Simulation summary

RhCoNiAl (I-4m2, tetragonal), neutral nickel on the aluminum site, 32-atom host supercell
functional: r²SCAN
mean outward shift of the defect site's first shell of neighbours: -0.037 Å
largest shift of a host atom: 0.085 Å

Zn3S2Se (Pm, monoclinic), neutral zinc monovacancy (site 6 of 6), 24-atom host supercell
functional: r²SCAN
mean outward shift of the defect site's first shell of neighbours: -0.045 Å
largest shift of a host atom: 0.159 Å